Calculated properties

Calculations on vanadium on the silicon sublattice at the Si-core Lomer dislocation in cubic SiC (F-43m, #216) (Burgers vector 1/2⟨110⟩, line along ⟨110⟩, glide plane (001), core structure: 5/7 ring, one defect per 12.3 Å of line) with DFT-r2SCAN (remark: the crystal between the cell's cores is strongly sheared) yield a nearest-neighbor distance of V at the dislocation core, charge state 0 of 1.99 angstrom, a Löwdin atomic charge of V at the dislocation core (defect charge state 0) of 1.13 e, a Hirshfeld moment on the V atom at the dislocation core (q = 0) of 0.99 μ_B, a core-centre distance of the minimum-energy site, charge 0 of 1.9 angstrom and a percentage excess in Voronoi volume, in the pristine core, at its preferred site in charge state 0 of 14.5 %.

Calculations on the reaction Rh(MeCp)* → Rh(cyclo[C(CH2)CHCHCHCH])* + H* on Rh(111) with harmonic transition-state theory on r2SCAN+rVV10//rev-vdW-DF2 (remark: the same calculation in rev-vdW-DF2 missed its lab check on barriers; an adsorbate's ring lies on the surface, and has nearly left its metal; the slab's lower magnetic state isn't used) yield a log10 kb (s⁻¹ per site, unit coverages) at 300 °C of 2.8.

With optB88-vdW//rev-vdW-DF2, we obtain for the reaction Ir(C2H4)2(acac)* → Ir(C2H4)2* + acac* on Ir(111) precovered with 11.2 Al per nm² (1.61 nm² cell, acac: acetylacetonate) (remark: the same calculation in rev-vdW-DF2 missed its lab check on clean surfaces' barriers; the surface itself rearranges; an adsorbed state may be short-lived; the search may have missed a lower arrangement of the layer; DFT didn't follow the whole path) an energy barrier for the surface reaction from the adsorbed initial state of 0.47 eV.

Calculations on a shorted capacitor of wurtzite Al0.67Sc0.33N (0001) on Pt(111) and under Nb-ended NbN(111) (8 cation planes thick, ordered alloy with zigzag chains of the rarer cation, fcc Pt and rock-salt NbN strained to fit the film, abrupt single-domain model, polarized away from the top interface) with PBEsol on r2SCAN+rVV10 geometries (remark: the same calculation in HSE06 missed its lab check; the top electrode is strained by up to 5.0%) yield an electron barrier height for polarization directed away from the interface of 1.01 eV, an n-type SBH (polarization into the interface) of 1.92 eV, a Schottky barrier for holes ΦBp (P away from the contact) of 1.87 eV and a hole Schottky barrier height with polarization pointing toward the interface of 0.96 eV.

With transition-state theory on HSE06-D3(BJ)//r2SCAN+rVV10 with a ωB97M-V cluster correction, we obtain for the reaction O-WF5* + HCOOH → O-WF4(O2CH)* + HF (co-reactant's ligand exchange; following O-H* + WF6 → O-WF5* + HF; the grafted W is bonded to one O of the surface) on α-cristobalite SiO2(101) with 4.9 single silanols per nm² (1.63 nm² cell) (remark: r2SCAN+rVV10 missed its lab check on barriers; a higher saddle may lie on the way; the products lie above the transition state) a log10 k for the surface reaction of the adsorbed reactant (k in s⁻¹, 300 °C) of 2.2 and a log10 k for the surface reaction of the adsorbed reactant (k in s⁻¹, 400 °C) of 3.6.

Calculations on an O atom (bonded to H and O; donating an H bond to O) of intact adsorbed H2O2 on bare monoclinic HfO2(-111) (coverage 0.76 per nm²) with r2SCAN on r2SCAN+rVV10 geometries (remark: at best metastable, as a reacted form is lower) yield a Bader charge on O in the ground state of -0.63 e.

Calculations on the P_Si-N_O associate in tetragonal HfSiO4 (I41/amd, #141) (charge state +1, Cs symmetry) with PBEsol at r2SCAN's lattice yield a mean P–O distance (defect P to 3 O neighbours) of 1.552 angstrom and a nitrogen–phosphorus bond distance in the defect center of 1.623 angstrom.

Calculations on the band of the Hf-Cl stretch of Cl bonded to Hf (mixed with the motion of the slab's own bonds; the lower in wavenumber of 2 such; 2 modes per cell) at the reacting site before the step HfCl3* → HfCl2* + Cl* (earlier: HfCl4 dissociates at its bond to Cl) on pristine Si(100) in the p(2×2) asymmetric-dimer structure (1.2 nm² per periodic cell) with DFT-PBEsol (remark: not checked against measurements; less sure, as it couples to atoms that were held; rough, from few k-points) yield an infrared band strength per cell, summed over the two in-plane axes of 160 km/mol.

Calculations on the Vac_O-Nb_Zr associate in monoclinic ZrO2 (P21/c, #14) (charge -1, spin 1, on the O site with 4 Zr at a mean 2.21 Å, about C1 symmetry, nucleus: Zr with 6 O at 2.08 to 2.20 Å, 3.31 Å from the atom with the most spin) with r2SCAN on HSE06 geometries (remark: hardly checked against measurements for such a metal; the isotropic part is numerically unsure by about 3 MHz; the isotropic part lacks core polarization; in a test radical the isotropic part was over 25% off the all-electron value) yield an a_iso(⁹¹Zr) of 9.46 MHz.

With r2SCAN+rVV10, we obtain for the reaction P=O + H2 → P(H)-OH of one molecule with one P=O bond in P2O5-SiO2 glass with an atomic ratio Si:P of 8:1 (model composition Si32P4O74) (at one 1.46 Å bond picked for a low transition state, with the attacked P bonded to 4 O, and the double bond's O to 1 P, in the product) (remark: the glass is a bond-switching model) a Bader charge on P at the site of attack of 3.53 e, a double-bond O Bader charge of -1.40 e, a net Bader charge on the reacting molecule's attacking H of -0.48 e and a net atomic charge of the transferred H from Bader analysis of 0.64 e.

Calculations on the band of the bend of NH bonded to three Ga (2 modes per cell) at the reacting site after the step N-H* + HfCl4 → N-HfCl3* + HCl on GaN(10-10), with one NH2 on each top Ga and one H on each top N (1.0 nm² cell) with DFT-PBEsol (remark: not checked against measurements; the product may have lower forms; rough, from few k-points) yield an infrared band strength per cell, summed over the two in-plane axes of 240 km/mol.

Calculations on the etch step (*Ge)(*GeH)GeF2 + HF(g) + HF(g) → (*Ge)GeF3 + *GeH2 + HF(g) (HF breaking the Ge-Ge chain bond, with a second HF as the proton's relay; once the site has reacted with 1 HF) on H-terminated Ge(110) (one H per surface Ge atom) (A_cell = 1.36 nm²) with HSE06-D3(BJ)//r2SCAN+rVV10 (remark: r2SCAN+rVV10 missed its lab check on barriers) yield an activation energy from the adsorbed state of 2.13 eV, a ΔE‡ measured from the separated reactants of 1.36 eV and a transition-state energy relative to the adsorbed products of 1.32 eV.

Calculations on the reaction Cu(hfac)(cod)(g) + 2/3 [AlH(CH3)2]3(g) → CuAl(s) + Al(hfac)(CH3)2(g) + cod(g) + 2 CH4(g) (cod: 1,5-cyclooctadiene, hfac: hexafluoroacetylacetonate) with RPBE//rev-vdW-DF2 (remark: this method missed its lab check, putting depositions too far uphill) yield an electronic energy change of the reaction, ΔE of -3.18 eV, a ΔG_rxn (200 °C, each gas at 1 bar) of -4.46 eV, a ΔG_rxn (300 °C, each gas at 1 bar) of -4.74 eV and a ΔG_rxn (400 °C, each gas at 1 bar) of -5.01 eV.

With rev-vdW-DF2, we obtain for the reaction Ru(C2H5)Cp(CO)2* → Ru(CH3CH)Cp(CO)2* + H* on Ru(10-15) precovered with 8.9 O per nm² (slab cell with a surface area of 1.69 nm²) (remark: this method missed its lab check on clean surfaces' barriers; the layer rearranges into a higher form than its reference, and a lower one may exist; the layer has a lower arrangement that the search missed; the search may have missed a lower arrangement of the layer) an energy barrier for the surface reaction from the adsorbed initial state of 0.93 eV.

Calculations on gaseous Co(NH2)(iPr-amd)⁻ (triplet, anion of: amido(N,N'-diisopropylacetamidinato)cobalt) with ωB97X-D3(BJ) yield a q_Hirshfeld(Co) of -0.01 e, a stockholder (Hirshfeld) charge on the amido ligand of -0.41 e, a Hirshfeld q of the N,N'-iPr2-acetamidinate ligand of -0.58 e, a Hirshfeld atomic spin population of cobalt of 1.93, a Hirshfeld spin on NH2 of 0.04 and a Hirshfeld spin population on the N,N'-diisopropylacetamidinato ligand of 0.03.

Calculations on an O atom (of a hydroxyl; neighbours In at 2.11 Å (which has 5 O), In at 2.25 Å (4 O), In at 2.46 Å (5 O); H at 1.027 Å; 1.03 Å from the defect) at interstitial H (charge -1; as a hydroxyl; nearest metals In at 2.5 Å, In at 2.7 Å, In at 2.8 Å, In at 2.9 Å and In at 2.9 Å) in amorphous In2O3 with DFT-r2SCAN (remark: not checked against measurements; a learned potential made the glass; it may ionize in a larger cell; metals trap two of the electrons, and in HSE06 such forms are almost never as stable as charge +1; includes a lasting rearrangement of the glass; without the cell's charged background, about 0.2 eV higher per unit of positive charge; with the core hole its sign may differ) yield an O 1s XPS binding energy shift (initial-state approximation) referenced to the mean of all O sites in the defect-free film of 0.39 eV and an initial-state O 1s core-level binding energy shift relative to the same atom in the defect-free structure of -0.10 eV.

Calculations on sphalerite-type GaN with Be and Ti occupying 12.5% and 12.5% of the cation sublattice, respectively (fully relaxed Ga36Be6Ti6N48 supercell, one special quasi-random structure) with DFT-r2SCAN (remark: not checked against measurements) yield an a-axis length of 4.451 angstrom.

Calculations on the Y_Al-La_Al associate in corundum (Al2O3) (charge +1, spin 1/2, about C1 symmetry, nucleus: Al with 6 O at 1.79 to 2.01 Å, 1.97 Å from the atom with the most spin) with r2SCAN on HSE06 geometries yield an e²qQ/h of ²⁷Al of 4.16 MHz and a ∫(ρ↑ − ρ↓) dV over the atom's Voronoi cell of -0.007 electrons.

With PBE0-D3(BJ)//ωB97X-D3(BJ), we obtain for the product complex of the gas-phase protolysis TaH2(NH2)Cp2 + NH3 → TaH(NH2)2Cp2 + H2 (multiplicity = 1) (remark: not checked against measurements) an enthalpy at 298 K with respect to the infinitely separated reactants of 19.7 kJ mol⁻¹.

With optB86b-vdW on r2SCAN geometries, we obtain for dissolved Pd in WSi2 (I4/mmm) (rich limits set by the pure elements or spontaneous vacancies, ignoring other compounds) (remark: not checked against measurements; may not be converged with the cell's size; this route is in doubt) an activation energy for interstitial diffusion at equilibrium under W-rich conditions, referenced to the most stable site of 6.05 eV and an activation energy for interstitial diffusion at equilibrium under Si-rich conditions, referenced to the most stable site of 6.42 eV.

With DFT-r2SCAN, we obtain for an O atom (bonded to 1 In, 1 Ga and 2 Zn; 3.72 Å from the defect) at an O vacancy holding one H (charge -1; as H on metal; the missing O was bonded to 1 In, 2 Ga and 1 Zn; nearest metals Ga at 1.6 Å, Ga at 1.8 Å, Zn at 2.5 Å, In at 2.8 Å and Ga at 3.3 Å) in amorphous In-Ga-Zn oxide (In:Ga:Zn = 2:3:1) (remark: such values missed their lab check; a learned potential made the glass; metals trap two of the electrons, and in HSE06 such forms are almost never as stable as charge +1) a C_Q(¹⁷O) of -1.15 MHz and a ηQ of 0.41.

With DFT-PBEsol, we obtain for Si transport along the coincidence interface of Mo(110) with β-Si3N4(0001) (15:2 coincidence cell, rotation angle 19.5°, Si3N4 strained by 3.6% and 1.5%) (remark: the same calculation in r2SCAN missed its lab check; an idealized interface) a ΔE_sub of Si relative to the most stable Si state there of 0.00 eV, an energy of substitutional Si paired with an Mo-site vacancy, relative to the lowest-energy Si state there of 0.84 eV and an energy of the Si interstitial/interstitialcy relative to the lowest-energy Si configuration there of 0.69 eV.

With G0W0@ωB97X-D3(BJ)//ωB97X-D3(BJ), we obtain for gaseous IrCp (name: (cyclopentadienyl)iridium) (remark: not checked against measurements) a binding energy of occupied level 7, counted from the highest, with levels of like energy grouped of 8.3 eV, a binding energy of occupied level 8, counted from the highest, with levels of like energy grouped of 8.5 eV, a binding energy of occupied level 9, counted from the highest, with levels of like energy grouped of 9.8 eV, a binding energy of occupied level 10, counted from the highest, with levels of like energy grouped of 10.6 eV, a binding energy of occupied level 11, counted from the highest, with levels of like energy grouped of 13.3 eV and a binding energy of occupied level 12, counted from the highest, with levels of like energy grouped of 13.4 eV.

With DFT-r2SCAN, we obtain for an O atom (bonded to 2 In, 1 Ga and 1 Zn; 2.74 Å from the defect) at an O vacancy (charge +2; the missing O was bonded to 1 In and 1 Ga; nearest metals In at 2.3 Å, Zn at 2.9 Å, Ga at 3.1 Å, In at 3.2 Å and In at 3.3 Å) in a-InGaZnO4 (cooling rate 3 K/ps) (remark: such values missed their lab check; a learned potential made the glass; includes a lasting rearrangement of the glass) a C_Q(¹⁷O) of -2.05 MHz and a ηQ of 0.48.